bilayer of α-In2Se3-type Al2Se3 (fourfold side down) sliding from AbBcA BaAcB to AbBcA CbBaC stacking, registry given bottom first, anions in caps by r2SCAN+rVV10 (remark: not checked against measurements; rough, as the gap is nearly or fully closed) => change in the vacuum-to-vacuum electric potential difference, top minus bottom 4.5 mV, out-of-plane 2D switchable polarisation (magnitude of ΔPz/2) 0.020 pC/m, interlayer binding energy (in AbBcA BaAcB stacking) 15.31 meV/Å², peak interlayer shear stress (out of AbBcA BaAcB stacking) 270 MPa
a parallel bilayer of MgCl2 on ZrS2 sliding from AbC AbC to AbC BcA stacking, sites lettered from the bottom, anions in capitals, strained to a common lattice by HSE06-D3(BJ) on r2SCAN+rVV10 geometries (remark: not checked against measurements) => change in the vacuum-to-vacuum electric potential difference, top minus bottom -28.9 mV, out-of-plane 2D switchable polarisation (magnitude of ΔPz/2) 0.128 pC/m
180°-twisted heterobilayer of MgCl2 atop HfS2 sliding from the stacking sequence AbC AcB to AbC BaC, registry given bottom first, anions in caps, strained to a shared lattice constant a by HSE06-D3(BJ) on r2SCAN+rVV10 geometries (remark: not checked against measurements) => change in the vacuum-to-vacuum electric potential difference, top minus bottom -1.1 mV, out-of-plane 2D switchable polarisation (magnitude of ΔPz/2) 0.005 pC/m
SnSSe/HfSe2 heterobilayer (SnSSe on top, ordered S-Sn-Se from the bottom) under interlayer sliding from AbC AcB to AbC BaC stacking, registry given bottom first, anions in caps, strained to a shared lattice constant a by HSE06-D3(BJ) on r2SCAN+rVV10 geometries (remark: not checked against measurements) => change in the vacuum-to-vacuum electric potential difference, top minus bottom -76.6 mV, out-of-plane 2D switchable polarisation (magnitude of ΔPz/2) 0.339 pC/m